{"formula": "polar Pca2₁ HfO2 with cation-site fractions of 6.25% Y and 6.25% Ta", "case": "0% biaxial strain relative to the polar phase's (001) plane, lowest-energy orientation for this phase, one Hf28Y2Ta2O64 SQS cell", "xc": "PBEsol", "remark": "not checked against measurements", "energy relative to the polar Pca21 film [meV per formula unit]": 0.0}
{"formula": "Pca2₁ ZrO2 with an uncompensated oxygen-vacancy concentration of 3.12% of the O sublattice", "case": "lattice-matched to the (001) plane of the polar phase at 0% biaxial strain, in its own lowest-energy orientation, Zr32O62 supercell", "xc": "LDA", "remark": "not checked against measurements", "energy relative to the polar Pca21 film [meV per formula unit]": 0.1}
{"formula": "polar Pca2₁ HfO2 containing Sc on 12.5% of cation sites together with compensating O-site vacancies on 3.12% of O sites", "case": "-2% biaxial strain relative to the polar phase's (001) plane, lowest-energy orientation for this phase, one Hf28Sc4O62 SQS cell", "xc": "PBEsol", "remark": "not checked against measurements", "energy relative to the polar Pca21 film [meV per formula unit]": -23.7}
{"formula": "monoclinic (P21/c) HfO2 with Y on 6.25% of the cation sites and Nb on 6.25% of the cation sites", "case": "clamped to the polar phase's (001) plane at +2% biaxial strain, in its own lowest orientation, one quasi-random Hf28Y2Nb2O64 cell", "xc": "PBEsol", "remark": "not checked against measurements", "energy relative to the polar Pca21 film [meV per formula unit]": -83.8}
{"formula": "Ce-doped monoclinic ZrO2 (P21/c) with 6.25% of cation sites substituted", "case": "+3% biaxial strain relative to the polar phase's (001) plane, lowest-energy orientation for this phase, one Zr30Ce2O64 SQS cell", "xc": "LDA", "remark": "not checked against measurements", "energy relative to the polar Pca21 film [meV per formula unit]": -92.1}
{"formula": "Ce-doped monoclinic HfO2 (P21/c) with 12.5% of cation sites substituted", "case": "+2% biaxial strain relative to the polar phase's (111) plane, lowest-energy orientation for this phase, one Hf28Ce4O64 SQS cell", "xc": "LDA", "remark": "not checked against measurements", "energy relative to the polar Pca21 film [meV per formula unit]": 4.7}
{"formula": "barium-doped HfO2, antipolar orthorhombic phase (Pbca), 6.25% of cation sites doped, 3.12% of oxygen sites vacant as compensation", "case": "0% biaxial strain relative to the polar phase's (111) plane, lowest-energy orientation for this phase, one Hf30Ba2O62 SQS cell", "xc": "HSE06 on r²SCAN+rVV10 geometries", "remark": "not checked against measurements", "energy relative to the polar Pca21 film [meV per formula unit]": -23.7}
{"formula": "polar Pca2₁ HfO2 containing La on 6.25% of cation sites together with compensating O-site vacancies on 1.56% of O sites", "case": "+2% biaxial strain relative to the polar phase's (111) plane, lowest-energy orientation for this phase, one Hf30La2O63 SQS cell", "xc": "r2SCAN", "remark": "not checked against measurements", "energy relative to the polar Pca21 film [meV per formula unit]": 0.0}
{"formula": "tetragonal ZrO2:Ce (P42/nmc, Ce at 12.5% of cations)", "case": "+2% biaxial strain relative to the polar phase's (001) plane, lowest-energy orientation for this phase, one Zr28Ce4O64 SQS cell", "xc": "LDA", "remark": "the same calculation in r2SCAN+rVV10 missed its lab check; the tetragonal cell is distorted, and is tetragonal only on average", "energy relative to the polar Pca21 film [meV per formula unit]": -6.8}
{"formula": "strontium-doped tetragonal Hf0.5Zr0.5O2 (space group P42/nmc) with Sr on 3.12% of its cation sites and compensating vacancies on 1.56% of its O sites", "case": "0% biaxial strain relative to the polar phase's (001) plane, lowest-energy orientation for this phase, one Zr16Hf15SrO63 SQS cell", "xc": "HSE06 on r²SCAN+rVV10 geometries", "remark": "the same calculation in r2SCAN+rVV10 missed its lab check; the tetragonal cell is distorted, and is tetragonal only on average", "energy relative to the polar Pca21 film [meV per formula unit]": 35.6}
{"formula": "barium-doped tetragonal ZrO2 (space group P42/nmc) with Ba on 6.25% of its cation sites and compensating vacancies on 3.12% of its O sites", "case": "0% biaxial strain relative to the polar phase's (111) plane, lowest-energy orientation for this phase, one Zr30Ba2O62 SQS cell", "xc": "r2SCAN", "remark": "the same calculation in r2SCAN+rVV10 missed its lab check; the tetragonal cell is distorted, and is tetragonal only on average", "energy relative to the polar Pca21 film [meV per formula unit]": -11.0}
{"formula": "tetragonal (P42/nmc) Hf0.5Zr0.5O2 with Y on 12.5% of the cation sites and compensating vacancies on 3.12% of the O sites", "case": "clamped to the polar phase's (111) plane at -2% biaxial strain, in its own lowest orientation, one quasi-random Hf14Zr14Y4O62 cell", "xc": "r²SCAN+rVV10", "remark": "this method missed its lab check", "energy relative to the polar Pca21 film [meV per formula unit]": -24.1}
{"formula": "gallium-doped tetragonal Hf0.5Zr0.5O2 (space group P42/nmc) with Ga on 12.5% of its cation sites and compensating vacancies on 3.12% of its O sites", "case": "0% biaxial strain relative to the polar phase's (111) plane, lowest-energy orientation for this phase, one Hf14Zr14Ga4O62 SQS cell", "xc": "r²SCAN+rVV10", "remark": "this method missed its lab check; the tetragonal cell is distorted, and is tetragonal only on average", "energy relative to the polar Pca21 film [meV per formula unit]": -28.9}
{"formula": "polar Pca2₁ Hf0.5Zr0.5O2 containing Ba on 6.25% of cation sites together with compensating O-site vacancies on 3.12% of O sites", "case": "+2% biaxial strain relative to the polar phase's (111) plane, lowest-energy orientation for this phase, one Hf15Zr15Ba2O62 SQS cell", "xc": "r²SCAN+rVV10", "remark": "not checked against measurements; the polar phase is strongly distorted; the best-oriented polar phase is strongly distorted", "energy relative to the polar Pca21 film [meV per formula unit]": 0.0}
{"formula": "Ti-alloyed polar Pca2₁ ZrO2 with Ti on 12.5% of cation sites", "case": "0% biaxial strain relative to the polar phase's (111) plane, lowest-energy orientation for this phase, one Zr28Ti4O64 SQS cell", "xc": "PBEsol", "remark": "not checked against measurements", "energy relative to the polar Pca21 film [meV per formula unit]": 0.0}
{"formula": "polar Pca2₁ HfO2 containing Y on 6.25% of cation sites together with compensating O-site vacancies on 1.56% of O sites", "case": "+3% biaxial strain relative to the polar phase's (111) plane, lowest-energy orientation for this phase, one Hf30Y2O63 SQS cell", "xc": "PBEsol", "remark": "not checked against measurements", "energy relative to the polar Pca21 film [meV per formula unit]": 0.0}